Crystal; Symmetry; Case; Method; Remark; Result
RbKNaSb; F-43m; neutral K vacancy, 32-atom cell; r2SCAN; doubtful: the moment doesn't fit the electron count, so bands are partly filled on this k-mesh; "net spin magnetic moment per cell 0.865 μB; largest on-site spin moment 0.096 μB"
rhombohedral NiCu2Al2; R3m; point defect Ga_Al (next to 6 Al and 6 Cu), 1 out of 14; PBEsol; -; substitution energy E_sub 0.12 eV
monoclinic CaMgAuAl; C2/m; (110) surface plane, 8.1 Å thin film; HSE06; -; average DOS within approximately ±0.2 eV of the Fermi level 0.440 states/eV per atom
CaTl2PbBr6; R3; -; HSE06; doubtful; hole effective mass (harmonic mean over directions) 1.589 m₀
PdCu3; I4/mmm; (100) surface, 5.5 Å film; BLYP; -; average DOS within approximately ±0.2 eV of the Fermi level 0.264 states/eV per atom
La5Ag4; C2/m; (010) surface, 8.0 Å film; vdW-DF-cx; -; average DOS within approximately ±0.2 eV of the Fermi level 1.185 states/eV per atom
monoclinic Mg2CdHgSeTe3; Pm; -; vdW-DF3-opt2; -; cell volume per atom 32.9 Å3/atom
trigonal Mg2CdZn3S6; P31m; -; PBEsol; -; heat of formation -0.96 eV per atom
Ta3V3Rh2; R32; (10-10) surface, 6.0 Å film; HSE06; doubtful: it includes the strain energy of another functional's geometry; γ_surf 3.08 J/m^2
Nb4Cu3; Cmmm; Hf substituting for Nb (15-fold site), 1 in 16; r2SCAN+D3(BJ)-ATM+SOC; -; average DOS within approximately ±0.4 eV of the Fermi level 0.850 states/eV per atom
cubic MnFe15; Pm-3m; point defect V_Fe^× (site 1 of 4), 32-atom simulation cell, Fe-rich chemical potentials; SevenNet-0 (machine-learned potential); -; energy of formation 1.40 eV
trigonal Ta2WSe2Te4; P3m1; point defect Br_Se (site 1 of 2), 1 out of 8; MACE-MPA-0 (machine-learned potential); doubtful: it includes the strain energy of another functional's geometry; substitution energy E_sub 0.79 eV
monoclinic HfTa7C8; P2/m; point defect Hf_Ta^× (site 1 of 5), simulation box of 32 atoms; OFR2; -; average DOS within approximately ±0.4 eV of the Fermi level 0.297 states/eV per atom
Pd4NiCuSn2; Pmmm; Zn substituting for Ni, 1 in 4; MS1; doubtful: it includes the strain energy of another functional's geometry; substitution energy E_sub 0.19 eV
trigonal LiGeBiTe3; P3m1; (11-20) surface plane, 6.4 Å thin film; LDA; -; valence band maximum below the vacuum level 5.03 eV
hexagonal MnIr3; P-6m2; point defect Mo_Mn, 1 out of 9; HSE06; -; average DOS within approximately ±0.4 eV of the Fermi level 0.678 states/eV per atom